First-principles data

formula & case & functional & remark & binding energy of the Cu 2p3/2 photoemission line (zero at the Fermi level, calibrated using one measured line) [eV] & ΔBE(Cu 2p3/2) vs. the substrate peak [eV] \\
\hline
adsorbate-free Cu (111) facet & surface Cu atom (bonded to 9 Cu, and to Br of the adsorbate; level with the adsorbate-free surface's top heavy atom; one of 6 alike) beside reacted Br2 (split into 2 × Br (on Cu)), coverage 1.14 per nm² & PBEsol ΔSCF on r2SCAN+rVV10 geometries & other products may be lower & 932.62 & -0.19 \\